Simulation summary

We ran scalar-relativistic Hartree-Fock on an isolated neutral Si–Bi atom pair (lowest electronic state found, relative to the separate atoms) (remark: not checked against measurements; lacks spin-orbit coupling, which matters here) and found that its interaction energy at a separation of 1 Å is 148.4 eV, its interaction energy at a separation of 1.1 Å is 97.63 eV, its interaction energy at a separation of 1.2 Å is 65.59 eV, its interaction energy at a separation of 1.3 Å is 44.57 eV, its interaction energy at a separation of 1.4 Å is 30.32 eV and its interaction energy at a separation of 1.5 Å is 20.42 eV.
We ran scalar-relativistic ωB97M-V on an isolated neutral Lu–Pt atom pair (lowest electronic state found, relative to the separate atoms) (remark: not checked against measurements) and found that its interaction energy at a separation of 0.45 Å is 7340.9 eV, its interaction energy at a separation of 0.5 Å is 5161.2 eV, its interaction energy at a separation of 0.6 Å is 2610.4 eV, its interaction energy at a separation of 0.7 Å is 1413.6 eV, its interaction energy at a separation of 0.8 Å is 800.5 eV and its interaction energy at a separation of 0.9 Å is 465.5 eV.
When an isolated neutral Ni–Ru atom pair (lowest electronic state found, relative to the separate atoms) is calculated with scalar-relativistic r2SCAN (remark: not checked against measurements), the interaction energy at a separation of 0.3 Å is 7886.1 eV, the interaction energy at a separation of 0.35 Å is 5297.6 eV, the interaction energy at a separation of 0.4 Å is 3670.8 eV, the interaction energy at a separation of 0.45 Å is 2618.8 eV, the interaction energy at a separation of 0.5 Å is 1922.4 eV and the interaction energy at a separation of 0.6 Å is 1021.9 eV.
When an isolated pair of neutral Co and Kr atoms (lowest electronic state found, relative to the separate atoms) is calculated with scalar-relativistic ωB97M-V (remark: not checked against measurements), the interaction energy at a separation of 1.2 Å is 44.71 eV, the interaction energy at a separation of 1.3 Å is 29.14 eV, the interaction energy at a separation of 1.4 Å is 18.96 eV, the interaction energy at a separation of 1.5 Å is 12.38 eV, the interaction energy at a separation of 1.6 Å is 8.140 eV and the interaction energy at a separation of 1.8 Å is 3.733 eV.
When an isolated pair of neutral Na and Co atoms (lowest electronic state found, relative to the separate atoms) is calculated with scalar-relativistic ωB97M-V (remark: not checked against measurements), the interaction energy at a separation of 0.15 Å is 10118.2 eV, the interaction energy at a separation of 0.2 Å is 5754.7 eV, the interaction energy at a separation of 0.25 Å is 3627.5 eV, the interaction energy at a separation of 0.3 Å is 2451.3 eV, the interaction energy at a separation of 0.35 Å is 1650.0 eV and the interaction energy at a separation of 0.4 Å is 1133.5 eV.
We ran scalar-relativistic MP2 on an isolated pair of neutral B and Ga atoms (lowest electronic state found, relative to the separate atoms) (remark: not checked against measurements) and found that its interaction energy at a separation of 1.4 Å is 3.879 eV, its interaction energy at a separation of 1.5 Å is 1.673 eV, its interaction energy at a separation of 1.6 Å is 0.259 eV and its interaction energy at a separation of 1.8 Å is -1.089 eV.
We ran scalar-relativistic ωB97M-V on an isolated pair of neutral Si and Pt atoms (lowest electronic state found, relative to the separate atoms) (remark: not checked against measurements) and found that its interaction energy at a separation of 0.6 Å is 864.2 eV, its interaction energy at a separation of 0.7 Å is 511.0 eV and its interaction energy at a separation of 0.8 Å is 313.6 eV.
We ran scalar-relativistic ωB97M-V on an isolated pair of neutral N and Ti atoms (lowest electronic state found, relative to the separate atoms) (remark: not checked against measurements) and found that its interaction energy at a separation of 0.35 Å is 963.8 eV, its interaction energy at a separation of 0.4 Å is 698.7 eV, its interaction energy at a separation of 0.45 Å is 519.9 eV, its interaction energy at a separation of 0.5 Å is 388.0 eV, its interaction energy at a separation of 0.6 Å is 211.7 eV and its interaction energy at a separation of 0.7 Å is 115.0 eV.
When an isolated neutral Ar–Mo atom pair (lowest electronic state found, relative to the separate atoms) is calculated with scalar-relativistic ωB97M-V (remark: not checked against measurements), the interaction energy at a separation of 2 Å is 2.900 eV, the interaction energy at a separation of 2.2 Å is 1.641 eV, the interaction energy at a separation of 2.4 Å is 0.860 eV, the interaction energy at a separation of 2.6 Å is 0.476 eV, the interaction energy at a separation of 2.8 Å is 0.280 eV and the interaction energy at a separation of 3 Å is 0.175 eV.
When an isolated neutral Cs–La atom pair (lowest electronic state found, relative to the separate atoms) is calculated with scalar-relativistic ωB97M-V (remark: not checked against measurements), the interaction energy at a separation of 1.4 Å is 91.32 eV, the interaction energy at a separation of 1.5 Å is 66.33 eV, the interaction energy at a separation of 1.6 Å is 47.15 eV, the interaction energy at a separation of 1.8 Å is 24.22 eV, the interaction energy at a separation of 2 Å is 12.27 eV and the interaction energy at a separation of 2.2 Å is 5.894 eV.
We ran scalar-relativistic MP2 on an isolated neutral Ni–Te atom pair (lowest electronic state found, relative to the separate atoms) (remark: not checked against measurements) and found that its interaction energy at a separation of 1.2 Å is 58.68 eV, its interaction energy at a separation of 1.3 Å is 35.68 eV, its interaction energy at a separation of 1.4 Å is 21.12 eV and its interaction energy at a separation of 1.6 Å is 6.181 eV.
We ran scalar-relativistic LDA on an isolated neutral V–Cd atom pair (lowest electronic state found, relative to the separate atoms) (remark: not checked against measurements) and found that its interaction energy at a separation of 2 Å is 1.509 eV, its interaction energy at a separation of 2.2 Å is 0.124 eV, its interaction energy at a separation of 2.4 Å is -0.460 eV and its interaction energy at a separation of 2.6 Å is -0.698 eV.
We ran scalar-relativistic PBE0 on an isolated pair of neutral Zr and Mo atoms (lowest electronic state found, relative to the separate atoms) (remark: not checked against measurements) and found that its interaction energy at a separation of 0.7 Å is 821.7 eV, its interaction energy at a separation of 0.8 Å is 503.1 eV, its interaction energy at a separation of 0.9 Å is 304.8 eV, its interaction energy at a separation of 1 Å is 183.2 eV, its interaction energy at a separation of 1.1 Å is 110.0 eV and its interaction energy at a separation of 1.2 Å is 65.51 eV.
We ran scalar-relativistic CCSD(T) on an isolated pair of neutral Be and Mn atoms (lowest electronic state found, relative to the separate atoms) (remark: not checked against measurements) and found that its interaction energy at a separation of 2 Å is 1.334 eV and its interaction energy at a separation of 2.2 Å is 0.702 eV.
When an isolated pair of neutral Mo and Ru atoms (lowest electronic state found, relative to the separate atoms) is calculated with scalar-relativistic Hartree-Fock (remark: not checked against measurements), the interaction energy at a separation of 0.3 Å is 10930.4 eV, the interaction energy at a separation of 0.35 Å is 7483.0 eV, the interaction energy at a separation of 0.4 Å is 5250.0 eV, the interaction energy at a separation of 0.45 Å is 3690.0 eV, the interaction energy at a separation of 0.5 Å is 2675.0 eV and the interaction energy at a separation of 0.6 Å is 1518.9 eV.
We ran scalar-relativistic Hartree-Fock on an isolated pair of neutral K and Se atoms (lowest electronic state found, relative to the separate atoms) (remark: not checked against measurements) and found that its interaction energy at a separation of 0.5 Å is 1221.8 eV, its interaction energy at a separation of 0.6 Å is 681.7 eV, its interaction energy at a separation of 0.7 Å is 419.0 eV, its interaction energy at a separation of 0.8 Å is 275.1 eV, its interaction energy at a separation of 0.9 Å is 185.1 eV and its interaction energy at a separation of 1 Å is 124.9 eV.